At the r²SCAN level, Sc2ZrCo2 in C2/c shows an average net Bader charge per Sc atom of 1.45 e, an average net Bader charge per Zr atom of 0.70 e and an average net Bader charge per Co atom of -1.80 e.

According to r²SCAN, Co2RhS4 in C2/m has an average volume per atom of 15 Å3/atom.

At the HSE level, Sr4Fe3ReO12 in Im-3m shows a largest magnitude of the magnetisation integrated over one Fe-centred atomic sphere of 3.95 μ_B.

According to r2SCAN+rVV10, ordered In0.75Ga0.25Sb in P-43m has a calculated lowest direct bandgap of 0.11 eV and a calculated E_g^SOC of 0.00 eV.

At the r²SCAN level, AcAl3(BO3)4 in R32 shows an energy above the hull (EAH) of 23 meV/atom, a crystal binding energy relative to isolated atoms of 6.71 eV atom⁻¹, a crystal density of 4.73 g cm⁻³ and an E_form (SOC) of -3.048 eV atom⁻¹.

According to r²SCAN, La2Pd4InP3 in P-4m2 has a spectral reflectance R(λ) at 450 nm of 42 %, a spectral reflectance R(λ) at 550 nm of 46 %, a spectral reflectance R(λ) at 633 nm of 43 % and a spectral reflectance R(λ) at 650 nm of 43 %.

According to r²SCAN, Dy5Tl3 in P63/mcm has an average volume per atom of 29 Å3/atom.

According to r²SCAN, YSc5Ir6 in Cmmm has a principal EFG component V_zz at the Y site of -1.13 ×10²¹ V/m² and an yttrium electric field gradient (EFG) asymmetry parameter of 0.18.